DFT results

Calculations on the reaction Si-H + HCl → Si-Cl + H2 of one molecule with one Si-H bond in a-Si:H (10% H, H12Si108 cell) (attack on Si at one representative 1.5 Å bond, its nearest-neighbour distances being 1.50 Å to H and 2.33, 2.35 and 2.48 Å to Si, with the outgoing H attached to 1 Si) with transition-state theory on r2SCAN+rVV10 (remark: not checked against measurements; a learned potential made the glass; some cells of the glass have a lower form; no tunnelling or back reaction) yield a decadic logarithm of the rate in s⁻¹, normalised per bond, with the dissolved molecules in equilibrium with 1 bar of gas at 400 °C of -2.6 and a decadic logarithm of the rate in s⁻¹, normalised per bond, with the dissolved molecules in equilibrium with 1 bar of gas at 900 °C of 1.1.